Within r²SCAN+rVV10, a substitutional In impurity at the Mo site in Mo1 S4 Ta1 (P6̄m2) (sublattice concentration 1/4) is found to have a D(E) averaged from about 0.4 eV below to about 0.4 eV above E_F of 0.549 states/eV per atom.
Within TPSS, Ag6 As1 O8 P1 (P23) (remark: doubtful) is found to have a D(E) averaged from about 0.4 eV below to about 0.4 eV above E_F of 0.066 states/eV per atom.
S substituting for C in rock-salt VC (Fm-3m) (1 in 16) was studied in r²SCAN+rVV10, where its D(E) averaged from about 0.4 eV below to about 0.4 eV above E_F equals 0.480 states/eV per atom.
A sheet of Ta3WS8 was studied in GGA-PBEsol (remark: doubtful), where its D(E) averaged from about 0.4 eV below to about 0.4 eV above E_F equals 0.505 states/eV per atom.
A substitutional Sb impurity at the Ge site in Al2 Ge2 La1 (P3̄m1) (sublattice concentration 1/12) was studied in optB86b-vdW, where its D(E) averaged from about 0.4 eV below to about 0.4 eV above E_F equals 0.378 states/eV per atom.
Neutral interstitial H in Al4 Ni1 Pt3 (R3) (32 atoms/cell) was studied in BLYP, where its D(E) averaged from about 0.4 eV below to about 0.4 eV above E_F equals 0.146 states/eV per atom.
A neutral Si vacancy (site 3 of 4) in ZrTiSi4 (Amm2) (54-atom cell) was studied in GGA-PBE, where its D(E) averaged from about 0.4 eV below to about 0.4 eV above E_F equals 0.269 states/eV per atom.
Co1 Cu1 O4 (Cmmm) was studied in WC, where its D(E) averaged from about 0.4 eV below to about 0.4 eV above E_F equals 0.750 states/eV per atom, its DOS spin polarization near E_F equals -16.50 % and its largest local spin magnetic moment μ_spin equals 0.856 Bohr magnetons.
Co1 Fe1 Si4 (R3̄m) was studied in LDA, where its D(E) averaged from about 0.4 eV below to about 0.4 eV above E_F equals 0.581 states/eV per atom.
A substitutional Sb impurity at the Se site (next to 3 Mo) in Mo1 Nb1 S2 Se2 (P3m1) (sublattice concentration 1/8) was studied in MS2 (remark: doubtful), where its D(E) averaged from about 0.4 eV below to about 0.4 eV above E_F equals 0.504 states/eV per atom.
Within GFN1-xTB (tight binding), N substituting for S (next to 3 Nb) in NbMoS4 (P-6m2) (under +3% of biaxial strain in the (0001) plane, 6.25% N) is found to have a D(E) averaged from about 0.4 eV below to about 0.4 eV above E_F of 0.409 states/eV per atom.
Within vdW-DF-C09, a substitutional N impurity at the O site in rutile-type osmium dioxide (sublattice concentration 1/16) is found to have a D(E) averaged from about 0.4 eV below to about 0.4 eV above E_F of 0.562 states/eV per atom.